| Compound | Symmetry | Case | Method | Remark | Result |
|---|---|---|---|---|---|
| WTa5Ti2 | P-4m2 | - | DFT-PBEsol | - | lowest Γ-point phonon frequency excluding acoustic modes (imaginary reported as negative) 61.05 cm-1 |
| Hf2NbSe2Te4 | P3m1 | +3% (0001) biaxial strain | HSE06+D3(BJ) | - | calculated bandgap 0.00 eV |
| SrMg2Ir4Si4 | I-42m | -2% uniaxial strain along [100] | DFT-r2SCAN | - | density of states N(E) averaged over approximately E_F ± 0.4 eV 0.368 states/eV per atom; strain energy 4.172 meV/atom; uniaxial tensile stress (negative in compression) -3.740 GPa |
| BaSr2S3 | C2/m | - | MACE-MPA-0 (machine-learned potential) | - | cell volume per atom 29.9 A^3/atom |
| Sc5PdSn4 | P4/mmm | - | PET-OMAD-S (machine-learned potential) | without LO-TO splitting | highest optical phonon frequency at Γ 228 cm-1 |
| B7As3Sb4 | R3 | -3.6% (0001) biaxial strain | DFT-r2SCAN | - | cell volume per atom 15.1 A^3/atom |
| CoIrNi2Si4 | Pmm2 | - | DFT (LDA) | - | density of states N(E) averaged over approximately E_F ± 0.2 eV 0.370 states/eV per atom; maximum site-projected spin moment 0.076 μB |
| Ta2Pd | I4/mcm | at the lattice parameters of Ta2Ni | DFT-r2SCAN | - | mean NN distance 2.569 Å; average distance from the Pd site to its 10 nearest neighbors 2.599 Å |